First-principles data

## KLa5V2O13 [C2/m]
DFT-r2SCAN results
hole mass (along b): 1.3 m_e
hole mass (at 6° from a): 24 m_e

## Zr2SrBaO6 [Cmmm]
DFT-r2SCAN results
quadrupole coupling size (Sr): 40.7 MHz
highest NQR line (Sr): 6.73 MHz
field gradient Vzz (Zr): -1.82 ×10²¹ V/m²
field gradient's asymmetry (Zr): 0.76
quadrupole coupling size (Zr): 7.76 MHz
highest NQR line (Zr): 2.13 MHz

## Y3As2 [P-3m1]
r2SCAN+rVV10 results
interband ε2 (0.5 eV): 13
interband ε2 (0.75 eV): 18
interband ε2 (1 eV): 21
interband ε2 (1.25 eV): 23
interband ε2 (1.5 eV): 13
interband ε2 (2 eV): 8.1

## Ca4Ag2Au [R-3m]
DFT-r2SCAN results
electrons per atom (filled shells, Ag 4d): 9.9
band centre from the Fermi level (filled shells, Ag 4d): -5.22 eV
electrons per atom (filled shells, Au 5d): 9.8
band centre from the Fermi level (filled shells, Au 5d): -4.70 eV

## Ba3GdInS6 [R-3c], 155Gd Mössbauer spectrum
r2SCAN+rVV10 results
isomer shift against a source in SmPd3 (Gd): 0.51 mm/s
quadrupole coupling (Gd): -6.11 mm/s
field gradient Vzz (Gd): -13.9 ×10²¹ V/m²
field gradient's asymmetry (Gd): 0.00

## Zn2Ag4Zr3 [Cccm]
DFT-r2SCAN results
width of hyperbolic range: 0.00 eV
mean interband ε2 from 800 to 2500 nm: 38

## Zn3MgS4 [Pm]
DFT-r2SCAN results
field gradient Vzz (Mg): 0.21 ×10²¹ V/m²
field gradient's asymmetry (Mg): 0.96
quadrupole coupling size (Mg): 1.02 MHz
highest NQR line (Mg): 0.271 MHz

## HfAc2Cs2Se6 [C2/m]
r2SCAN+rVV10 results
energy above hull: 65 meV/atom
cohesive energy: 4.83 eV/atom
density: 5.54 g/cm³
formation energy with spin-orbit coupling: -1.902 eV/atom

## Pd2YbSi2 [I4/mmm]
DFT-r2SCAN results
magnetisation: 0.039 T
spin polarisation at Fermi level: -50 %

## NaPbRhF6 [P42nm]
DFT-r2SCAN results
electrons per atom (filled shells, Pb 6s): 1.9
band centre from the valence band top (filled shells, Pb 6s): -5.62 eV
electrons per atom (filled shells, Pb 6p): 0.6
band centre from the valence band top (filled shells, Pb 6p): -4.95 eV
electrons per atom (filled shells, Rh 4d): 7.1
band centre from the valence band top (filled shells, Rh 4d): -1.84 eV

## Au2Pd2Nb [C2/m]
DFT-r2SCAN results
plasma frequency: 3.41 eV
rms Fermi velocity: 4.43 ×10⁵ m/s
resistivity times mean free path: 19.9 ×10⁻¹⁶ Ω m²
lowest plasma frequency: 3.04 eV
highest plasma frequency: 3.82 eV
resistivity times mean free path along best axis: 15.9 ×10⁻¹⁶ Ω m²

## Mn2GaC [R-3m]
DFT-r2SCAN results
colour CIELAB (L*): 81
colour CIELAB (a*): -1
colour CIELAB (b*): 4
colour CIELAB (C*): 4

## Ta2CuS4 [P3m1]
r2SCAN+rVV10 results
states at the Fermi level: 0.31 per eV per atom

## La4Ag2N [I4/mmm]
DFT-r2SCAN results
absorption of a small sphere in water (400 to 700 nm): 28 μm²/μm³
absorption of a small sphere in water (700 to 1350 nm): 7.6 μm²/μm³

## EuK2P4O12 [I-4]
DFT-r2SCAN results
distance to the next valence band of its spin: 0.01 eV

## SnIn5SrBa4 [P-6m2]
DFT-r2SCAN results
states at Fermi level with spin-orbit coupling: 0.32 per eV per atom

## VCsCl14 [C2]
r2SCAN+rVV10 results
net moment: 0.00 μB/atom

## GaMnV6 [Pm-3]
DFT-r2SCAN results
elastic constant (C11): 318 GPa
elastic constant (C12): 91.0 GPa
elastic constant (C44): 87.3 GPa

## GaPd4Si [Pnma]
DFT-r2SCAN results
nearest neighbours (Pd–Si): 2.41 Å
nearest neighbours (Pd–Ga): 2.45 Å

## CoNb8 [I4/mmm]
DFT-r2SCAN results
energy of formation: -0.01 eV/atom

## Ga2RaPo4 [I422]
r2SCAN+rVV10 results
hole mass (in the ab plane): 0.92 m_e
hole mass (along c): 0.13 m_e

## ZnBaAs [C2/m]
r2SCAN+rVV10 results
field gradient Vzz (Ba): 10.1 ×10²¹ V/m²
field gradient's asymmetry (Ba): 0.06
quadrupole coupling size (Ba): 57.4 MHz
highest NQR line (Ba): 28.7 MHz
field gradient Vzz (Zn): 13.8 ×10²¹ V/m²
field gradient's asymmetry (Zn): 0.07

## NaK5O3 [C2/m]
r2SCAN shifted to the HSE06 gap results
refractive index at long wavelengths: 1.71
electronic permittivity: 2.91
refractive index at 589 nm: 1.92
birefringence at long wavelengths: 0.069
birefringence at 589 nm: 0.175
onset of direct absorption at 1 per μm: 2.13 eV

## Y2O2Se [I4/mmm]
DFT-r2SCAN results
nearest neighbours (Y–O): 2.22 Å
nearest neighbours (Y–Se): 3.30 Å